Computed values

crystal	space group	case	theory	remark	result
aqueous cleavage of the Si-O bond of Si(OSi(OH)3)(OH)2-OSi(OH)3 (a cluster model of SiO2) by HF with H3O⁺	-	3 extra explicit H2O, [preassociated etchant] = 1 M, associative mechanism	r2SCAN-D4/SMD//B3LYP-D4	this method missed its lab check	Gibbs free energy of the product complex relative to the separated reactants at 25 °C -1.0 kJ/mol
gaseous HfO⁺	-	doublet, cation of: hafnium monoxide	ωB97X-D3(BJ)	-	d(Hf–O) 1.689 Å
titanium disilicide	Fddd	freestanding 1.07-nm-thick (001)-oriented thin film, 5-atomic-layer slab with an ordered overlayer of 5.1 H atoms per nm² adsorbed on its upper surface, axes chosen so that a < b < c	r2SCAN	not checked against measurements; for the clean film: magnetic here, unlike the bulk, perhaps spuriously	hydrogen adsorption energy ΔE_ads per adatom (referenced to ½ H2, negative if favorable, without zero-point correction) -0.13 eV
a-InGaZnO (In:Ga:Zn = 2:2:1)	-	In atom (bonded to 5 O at 2.08 to 2.28 Å), quenched sample no. 2, free of defects	r2SCAN	such values missed their lab check, which had only other elements; a learned potential made the glass	C_Q(¹¹⁵In) -188 MHz; EFG tensor asymmetry 0.78
bare W(110) slab	-	reaction Hf(NMe2)4 → C8H23HfN4* + H* (by C-H scission; Hf(NMe2)4 = tetrakis(dimethylamido)hafnium) at a full inhibitor layer of (dimethylamino)trimethylsilane (bound by SiMe3(NMe2) → SiC5H14N* + ½ H2; 2.0 per nm²), less one molecule per cell,, slab cell with a surface area of 1.48 nm²	r2SCAN+rVV10	not checked against measurements; an unconfirmed saddle	transition-state level, with the zero of energy at the separated reactants -2.00 eV; barrier height measured from the adsorbed state 0.35 eV; change in transition-state energy on inhibition, inhibited minus uninhibited, most favourable site on each surface 1.62 eV
dissociation of adsorbed NO into adsorbed N and O on Rh(111)	-	-	harmonic transition-state theory on r2SCAN+rVV10//rev-vdW-DF2	the same calculation in rev-vdW-DF2 missed its lab check on barriers; the slab's lower magnetic state isn't used	200 °C forward rate constant, log10(k/s⁻¹) -3.0; 300 °C forward rate constant, log10(k/s⁻¹) -0.2; 400 °C forward rate constant, log10(k/s⁻¹) 1.7; log10 of the backward rate constant in site⁻¹ s⁻¹ at 300 °C and unit coverages -10.3
the reaction RuCl4* + AlCl2* → AlCl3* + RuCl3* on Al-terminated RuAl(100)	-	-	harmonic transition-state theory on optB88-vdW//rev-vdW-DF2	the same calculation in rev-vdW-DF2 missed its lab check on barriers; the saddle is only one stage's, and another may be higher; DFT didn't follow the whole path	common logarithm of the rate constant of the forward reaction in s⁻¹ per site, at 200 °C and unit coverages 9.6; common logarithm of the rate constant of the forward reaction in s⁻¹ per site, at 300 °C and unit coverages 10.0; common logarithm of the rate constant of the forward reaction in s⁻¹ per site, at 400 °C and unit coverages 10.3
process CHBr2(g) + e⁻ → CBr2(g) + H⁺(g) + 2e⁻	-	-	ωB97M-V//ωB97X-D3(BJ)	not checked against measurements	thermodynamic energy threshold E_thr at 0 K 17.18 eV
4H-silicon carbide	-	calcium on the silicon site, at the 2a Wyckoff position, CN = 4 (C), d_avg = 1.88 Å, Δμ_i = 0 for all exchanged species, referenced to the pure elements	HSE06	not checked against measurements	formation energy ΔE_f with the Fermi level at the center of the bandgap 5.77 eV; stable charge state q at midgap E_F -2 e; formation energy E_f of the defect with charge +1 for a Fermi level at the top of the valence band 5.79 eV; formation energy E_f of the defect with charge 0 for a Fermi level at the top of the valence band 6.35 eV; formation energy E_f of the defect with charge -1 for a Fermi level at the top of the valence band 7.35 eV; formation energy E_f of the defect with charge -2 for a Fermi level at the top of the valence band 8.91 eV
formation of HCl and Ge(OH)3(OOH) from H2O2 and GeCl(OH)3 in aqueous solution	-	undissociated solutes at 1 mol L⁻¹ in pure water, no explicit solvent molecules	LC-ωPBE-D3(BJ)/SMD//B3LYP-D4	checked against only a few measurements	Δ_rG(25 °C) 48.4 kJ/mol
polar Pca2₁ HfO2 with cation-site fractions of 12.5% Al and 12.5% Ta	-	unstressed, one Hf24Al4Ta4O64 SQS, uniform polarization inversion, SA-type oxygen displacement across the cation planes, Pbcm structure on the path	LDA	not checked against measurements	polarization switching barrier 141.9 meV per formula unit; ΔE between final and initial polarization states, E_final − E_initial, with dopants kept on their original sites 2.3 meV per formula unit; spontaneous polarisation along c, taken as half the switched charge 77.4 μC cm⁻²
gaseous AlBr2	-	name: aluminium dibromide	binary-encounter-Bethe (BEB) theory on Hartree-Fock orbitals with an ωB97M-V threshold	not checked against measurements	total ionization cross section at an incident electron energy of 10 eV 0.254 Å²; total ionization cross section at an incident electron energy of 12 eV 0.685 Å²; total ionization cross section at an incident electron energy of 15 eV 2.65 Å²; total ionization cross section at an incident electron energy of 20 eV 5.68 Å²; total ionization cross section at an incident electron energy of 30 eV 8.96 Å²; total ionization cross section at an incident electron energy of 50 eV 10.9 Å²